First-principles data

| Formula | System | Method | Remark | 0 K thermochemical threshold energy [eV] |
|---|---|---|---|---|
| the gas-phase dissociative electron attachment e⁻ + SiCl2(OH)2 → SiCl2(OH)⁻ + OH | - | CCSD(T)//ωB97X-D3(BJ) | not checked against measurements | 3.14 |
| gas-phase dissociative electron attachment e⁻ + SnMe3(O2CH) → SnMe2(O2CH) + CH3⁻ | - | r2SCAN-D4//ωB97X-D3(BJ) | not checked against measurements | 2.81 |
| gas-phase dissociative electron attachment e⁻ + ZrCl2(OMe) → ZrCl(OMe) + Cl⁻ | - | r2SCAN-D4//ωB97X-D3(BJ) | not checked against measurements; a ground state's spin is unsure | 1.82 |
| the gas-phase dissociative ionization e⁻ + Nb(O)Me2 → NbMe2⁺ + O + 2 e⁻ | - | CCSD(T)//ωB97X-D3(BJ) | not checked against measurements; some of this molecule's thresholds have a large triples correction | 14.62 |
| dissociative electron ionisation of an isolated CHF2CF2CHF2 molecule giving neutral CHF2CFCHF2, F⁺ and 2 outgoing electrons | parent molecule: 1,1,2,2,3,3-hexafluoropropane | ωB97M-V//ωB97X-D3(BJ) | - | 22.46 |
| the gas-phase dissociative ionization e⁻ + MgCl(NHtBu) → MgCl⁺ + NHtBu + 2 e⁻ | - | PBE0-D3(BJ)//ωB97X-D3(BJ) | not checked against measurements | 10.92 |
| gas-phase ion-pair formation e⁻ + ZnH(OtBu) → Zn(OtBu)⁺ + H⁻ + e⁻ | - | B2GP-PLYP-D3(BJ)//ωB97X-D3(BJ) | not checked against measurements | 10.84 |
| electron-attachment-induced fragmentation of vapor-phase BH(CO) into B(CO)⁻ and neutral H | - | ωB97M-V//ωB97X-D3(BJ) | not checked against measurements | 2.64 |
| gas-phase dissociative ionization e⁻ + Zr(MeCp)Me(OMe) → Zr(MeCp)Me⁺ + OCH3 + 2 e⁻ | - | B2GP-PLYP-D3(BJ)//ωB97X-D3(BJ) | not checked against measurements | 10.85 |
| gas-phase ion-pair formation e⁻ + HfEtCl2 → HfCl2⁻ + C2H5⁺ + e⁻ | - | B2GP-PLYP-D3(BJ)//ωB97X-D3(BJ) | not checked against measurements | 9.65 |
| gas-phase dissociative ionization e⁻ + WO2(OiPr)2 → WO2(OiPr) + OiPr⁺ (rearranged) + 2 e⁻ | - | ωB97M-V//ωB97X-D3(BJ) | not checked against measurements | 10.28 |
| gas-phase dissociative electron attachment e⁻ + GaMe2(OCH2CF3) → GaMe(OCH2CF3)⁻ + CH3 | - | B2GP-PLYP-D3(BJ)//ωB97X-D3(BJ) | not checked against measurements | 1.39 |
| the gas-phase dissociative ionization e⁻ + OsBr → Os + Br⁺ + 2 e⁻ | - | CCSD(T)//ωB97X-D3(BJ) | not checked against measurements; includes a large, rough spin-orbit shift | 14.51 |
| gas-phase electron-impact dissociative ionization e + SnF2(OH) → SnF2⁺ + OH + 2e | - | ωB97M-V//ωB97X-D3(BJ) | not checked against measurements | 12.62 |
| gas-phase DI channel e⁻ + FeCl(CO) → 2e⁻ + Fe(CO)⁺ + Cl | - | r2SCAN-D4//ωB97X-D3(BJ) | not checked against measurements | 11.92 |
| the gas-phase ion-pair formation e⁻ + GaH3(NHMe2) → GaH3⁻ + HNMe2⁺ + e⁻ | - | PBE0-D3(BJ)//ωB97X-D3(BJ) | not checked against measurements | 8.73 |
| gas-phase dissociative electron attachment e⁻ + OsMe → Os⁻ + CH3 | - | r2SCAN-D4//ωB97X-D3(BJ) | not checked against measurements | 1.53 |
| gas-phase dissociative electron attachment e⁻ + i-C4H10 → iBu + H⁻ | parent molecule: isobutane | ωB97M-V//ωB97X-D3(BJ) | not checked against measurements | 3.55 |
| the gas-phase dissociative electron attachment e⁻ + GaMe2(CF3) → GaMe2⁻ + CF3 | - | PBE0-D3(BJ)//ωB97X-D3(BJ) | not checked against measurements | 2.23 |
| the gas-phase dissociative ionization e⁻ + RhOCl → RhO + Cl⁺ + 2 e⁻ | - | B2GP-PLYP-D3(BJ)//ωB97X-D3(BJ) | not checked against measurements | 16.14 |
| gas-phase dissociative ionization e⁻ + NMe3 → CH2NMe2⁺ + H + 2 e⁻ | parent molecule: trimethylamine | CCSD(T)//ωB97X-D3(BJ) | - | 9.38 |
| RhBr2 + Br⁻ channel of DEA to gaseous RhBr3 | - | r2SCAN-D4//ωB97X-D3(BJ) | not checked against measurements; a ground state's spin is unsure | -1.33 |
| gas-phase dissociative electron attachment e⁻ + PCl2(NHtBu) → PCl(NHtBu)⁻ + Cl | - | PBE0-D3(BJ)//ωB97X-D3(BJ) | not checked against measurements | 2.31 |
| reaction CF3NO(g) + e⁻ → CF3⁻(g) + NO(g) | parent molecule: trifluoronitrosomethane | CCSD(T)//ωB97X-D3(BJ) | not checked against measurements | -0.05 |